First-principles data

Calculations on Sn in place of one Mo atom 2.4 Å below the Si-terminated hexagonal MoSi2(10-11) surface with rev-vdW-DF2 (remark: metastable, as a structure with a displaced host atom lies over 1 eV lower) yield a height of Sn above the clean surface's top atoms of -2.27 Å, a displacement of Sn from the lattice site of 0.23 Å, a distance from Sn to the nearest Si of 2.69 Å, a distance from Sn to the nearest Mo of 3.04 Å, a Bader charge of Sn of 0.29 e and a largest displacement of a host atom of 0.49 Å.

Calculations on an O atom (neighbours Ga at 1.89 Å (which has 4 O), Ga at 1.92 Å (5 O), Zn at 1.92 Å (4 O); H at 2.25 Å; 2.25 Å from the defect) at interstitial H (charge -1; as H on metal; nearest metals Ga at 1.6 Å, Ga at 1.7 Å, Ga at 2.8 Å, Ga at 3.0 Å and Ga at 3.1 Å) in amorphous Ga-Zn oxide (Ga:Zn = 5:1) with HSE06 ΔSCF on r2SCAN geometries (remark: not checked against measurements; a learned potential made the glass; usually not the lowest form at this charge; without the cell's charged background, about 0.2 eV higher per unit of positive charge) yield a core-level O 1s binding-energy shift (relative to its element's mean in the defect-free film) of -0.95 eV.

With rev-vdW-DF2, we obtain for I adatom on the Ir(111) surface with an initial F areal density of 11.6 nm⁻² (1.03 nm² of surface per periodic cell) a shortest bond from adsorbate I to surface Ir of 2.68 Å.

With r2SCAN+rVV10//rev-vdW-DF2, we obtain for the reaction Ni(iPr-dad)2* → Ni(CH3CH(CH3)NCHCHNC(CH3)CH3)(iPr-dad)* + H* on Ni/Si-terminated NiSi(111) precovered with 3.9 Cl per nm² (1.54 nm² cell, iPr-dad: 1,4-diisopropyl-1,4-diazabutadiene) (remark: the same calculation in rev-vdW-DF2 missed its lab check on clean surfaces' barriers; the layer rearranges into a higher form than its reference, and a lower one may exist; the search may have missed a lower arrangement of the layer; it binds differently on the clean surface) an energy of the transition state less that on the clean surface, both relative to the gas of 0.64 eV.

With r2SCAN meta-GGA, we obtain for H_i defect in amorphous Sn-Zn oxide, cation ratio Sn:Zn = 2:1 (q = +1, hydroxyl site: O coordinated by Zn (2.12 Å), Sn (2.20 Å), Sn (2.30 Å), next O 2.17 Å away from H) (remark: a learned potential made the glass; this method's wavenumbers just missed their lab check) a harmonic O-H stretch wavenumber of 3644 cm-1, a O-H bond length of 0.972 Å and a Bader charge of H of 0.60 e.

Calculations on vacancy-compensated Be-doped Pca2₁ HfO₂, Be on 3.12% of cation sites and vacancies on 1.56% of O sites ((111) film with εxx = εyy = -2% in the film plane, one quasirandom Hf₃₁BeO₆₃ supercell, monodomain, index 1 for the long axis, index 3 for the polarization direction relative to fluorite) with DFT-LDA (remark: not checked against measurements) yield an elastic constant C11 of 437 GPa, an elastic constant C22 of 405 GPa, an elastic constant C33 of 366 GPa, an elastic constant C23 of 140 GPa, an elastic constant C13 of 149 GPa and an elastic constant C12 of 191 GPa.

Calculations on a defect pair of a scandium-for-silicon substitution and a phosphorus-for-silicon substitution in 4H-silicon carbide (polytype: 4H, charge: +1, electron spin: 1/2, sites: quasi-cubic Si + quasi-cubic Si, symmetry: ~C1) with r2SCAN on HSE06 geometries yield a net spin on all the C atoms of 0.88 electrons, a net spin on all the P atoms of 0.00 electrons, a net spin on all the Sc atoms of 0.11 electrons and a net spin on all the Si atoms of 0.02 electrons.

Calculations on dissociative electron capture by gaseous LaCl₂(NiPr₂) to form the LaCl₂⁻ anion and neutral NiPr₂ with B2GP-PLYP-D3(BJ)//ωB97X-D3(BJ) (remark: not checked against measurements) yield a thermochemical threshold energy at 0 K of 2.61 eV.

Calculations on Ni-site Be in amorphous Ni₅₀Zr₅₀ (mean of the per-site values) with r2SCAN meta-GGA (remark: this method missed its lab check; a learned potential made the glass; only 2 sites gave a value; sites were chosen for an easy hop of the host's atom) yield an activation energy of the vacancy hop relative to Ni's own (barrier difference less binding) of 0.14 eV.

With r2SCAN+rVV10 on rescaled r2SCAN geometries, we obtain for argon trapped by the titanium vacancy in titanium monosilicide (TiSi) (Pnma) (Ar surrounded by 7 Si and 4 Ti, including the cost of creating the vacancy, relative to gas-phase Ar and pure elemental Ti) (remark: not checked against measurements) a solution energy (without zero-point energy) of 9.17 eV and a solution energy (with zero-point energy from r2SCAN) of 9.21 eV.

With PBEsol ΔSCF on r2SCAN+rVV10 geometries, we obtain for a Ga atom (in C2H6GaO3; bonded to O and C, and to 2 O of the surface) of the adsorbed product of the step O-GaMe2* + O3 → O-GaMe(OOOMe)* (earlier: GaMe3 binds at O-H and loses Me as CH4) on OH-terminated α-cristobalite SiO₂(101) bearing 4.9 single Si–OH groups per square nanometer (surface concentration Γ = 0.61 nm⁻²) (remark: its lab check passed, but had no case like this; its calibration, in a metal, may not carry over; the product may have lower forms) a core-level Ga 2p3/2 binding energy (from the vacuum level of the adsorbate-free surface, calibrated to one measured line) of 1123.31 eV.

Calculations on a 6-atom Pd cluster on bare Si(100), with buckled dimers (p(2×2)) (lowest flat-lying form) with r2SCAN+rVV10 (remark: an atom lies within the surface; the flat form isn't level) yield a shortest Pd-Pd distance within the cluster of 2.72 Å, a shortest distance to a surface Si atom of 2.34 Å, a net Bader charge on the cluster of -2.61 e, a net Hirshfeld spin moment on the cluster of 0.0 μB and an adhesion energy against the free cluster frozen in this shape (positive if bound) of 18.13 eV.

Calculations on the band of the Al-O stretch of OH bonded to Al and Hf (mixed with the rock of CH2 bonded to Al and C; one mode per cell) at the reacting site after the step O-H* + AlEt3 → O-AlEt2* + C2H6 on hydroxylated m-HfO₂(1̄11) with 2.3 terminal and 2.3 bridging OH groups per nm² (cell covering 1.3 square nanometres) with rev-vdW-DF2 (remark: not checked against measurements; the product may have lower forms) yield an infrared intensity (per cell, field normal to the surface) of 4.6 km/mol.

Calculations on the wet-etch step in which H₃PO₄ in water breaks the Ga-N bond of the GaN cluster model GaF₂(H₂O)-NHGa(OH)₂(H₂O) (plus 3 explicit H2O, etchant conc. 1 M, route beginning with attachment of the incoming group to the metal) with ωB97M-V/C-PCM//B3LYP-D4 (remark: this method missed its lab check; includes the metal's uptake of water; the metal may hold too few waters; forms with a further bridge, which can be much lower, were left out) yield a Gibbs energy of the reactant complex relative to the separated reactants (25 °C) of -33.3 kJ/mol, a Gibbs energy of the first transition state relative to the separated reactants (Ga-O forms, 25 °C) of -16.2 kJ/mol, a Gibbs energy of the intermediate relative to the separated reactants (with the bond whole and a new group other than water on the metal, 25 °C) of -56.5 kJ/mol, a Gibbs energy of the second transition state relative to the separated reactants (Ga-N breaks and 2 H transfers, 25 °C) of 26.4 kJ/mol and a Gibbs energy of the product complex relative to the separated reactants (25 °C) of -82.9 kJ/mol.

With r2SCAN on PBEsol geometries, we obtain for a random distribution of Ag on the Cu sublattice of copper (Cu) (Fm3̄m) (defect-to-lattice-site ratio 5.8:100) a rough share of the projected density of states at the Fermi level (on Cu) of 95 % and a rough share of the projected density of states at the Fermi level (on Ag) of 5 %.

Calculations on a substitutional palladium atom in carbon (C) (Fd3̄m) (total magnetic moment 2 μB for q = 0 and 3 μB for q = -1) with HSE06 hybrid DFT (remark: the spin is unsure) yield a transition level above valence band (0/-1) of 3.46 eV and a transition level below conduction band (0/-1) of 1.84 eV.

With r2SCAN+rVV10, we obtain for antipolar orthorhombic (Pbca) Hf0.5Zr0.5O2 with Ga on 12.5% of the cation sites and compensating vacancies on 3.12% of the O sites (clamped to the polar phase's (111) plane at -2% biaxial strain, in its own lowest orientation, one quasi-random Hf14Zr14Ga4O62 cell) a mean Bader charge of Ga of 2.02 e, a mean Bader charge of Hf of 2.71 e, a mean Bader charge of Zr of 2.68 e and a mean Bader charge of O of -1.35 e.

Calculations on a defect pair of an yttrium-for-zirconium substitution and a carbon-for-oxygen substitution in HZO (HfZrO₄) (Pc) (polar orthorhombic phase, Hf and Zr in alternate (001) planes, charge +2, spin 1/2, on the O site with 2 Hf and 2 Zr at a mean 2.19 Å, about C1 symmetry, nucleus: O with 1 Zr at 2.09 Å, 2 Hf at 2.11 to 2.29 Å and 1 Y at 2.35 Å, 2.77 Å from the atom with the most spin) with DD-PBE0 on HSE06 geometries yield an isotropic ¹⁷O hyperfine coupling a of -13.4 MHz, an axial ¹⁷O hyperfine coupling b (A∥ = a + 2b) of -4.97 MHz, a quadrupole coupling eQVzz/h of ¹⁷O of -1.34 MHz and a net spin on the atom (in its Voronoi cell) of 0.034 electrons.

Calculations on an ordered monolayer of the phosphonic acid C4H11O3P (R-PO(OH)2 → RPO3H* + H*, R = butyl, H* on a surface anion) on bare tetragonal SrTiO3(001), TiO2-ended with r2SCAN+rVV10 on rev-vdW-DF2 geometries (remark: not checked against measurements; a small difference, which magnifies errors; at one density or more, a proton has passed between the heads, so the equation gives their average form) yield a reaction energy per added molecule (on going from 3.30 to 4.95 per nm², negative if favourable) of -1.5 eV.

Calculations on the reaction Ga* + 3 F* + 3 CH3OH(g) → Ga vacancy + Ga(OCH3)3(g) + 3 HF(g) at a top Ga atom (originally bonded to 6 F) on hexacoordinate site on the (011̄2) face of GaF₃ (simulation cell with a 2.01 nm² cross-section parallel to the surface) with r2SCAN+rVV10 (remark: this method missed its lab check on which materials etch) yield an overall reaction energy per atom removed of 5.48 eV.

Calculations on diffusion of the Si self-interstitial along the coincidence interface of tetragonal MoSi2(110) with TiN(001) (matched at 6:12 surface cells, rotated by 1.7°, TiN strained by 2.7% and -3.8%) with DFT (PBEsol) (remark: the same calculation in r2SCAN missed its lab check; an idealized interface) yield a segregation energy from the same defect in bulk MoSi2 (negative if bound) of -3.61 eV.

Calculations on a defect pair of a nitrogen-for-oxygen substitution and a magnesium-for-zinc substitution in IGZO (InGaZnO₄) (P2/m) (cation-ordered structure, O site coordinated by 2 Ga + 2 Zn, average distance 2.03 Å, total magnetic moment 1 μB for q = +2 and 0 μB for q = +1, metastable configuration for q = +2) with HISS (remark: one charge is never the lowest (negative U); the pair isn't bound at some charges; this method missed its lab check) yield a transition level above valence band (+2/+1) of 1.66 eV and a transition level below conduction band (+2/+1) of 2.38 eV.

With r2SCAN+rVV10, we obtain for the reaction Ge-S + H2 → Ge-H + H-S of one molecule with one Ge-S bond in amorphous GeS2 (at one 2.26 Å bond picked as typical, with the attacked Ge bonded to 4 S, and the leaving S to 2 Ge at an angle of 83° to the bond) (remark: not checked against measurements; a learned potential made the glass) an energy of the molecule beside the bond before it reacts (relative to the free gas and the empty glass) of -0.05 eV.

With HSE06 hybrid DFT, we obtain for interstitial Ru in 1T-HfS2 (P-3m1) (remark: a lower state may be missing; a charge may not be stable; a further charge may be stable; this method missed its lab check) a lowest stable charge of -1 e.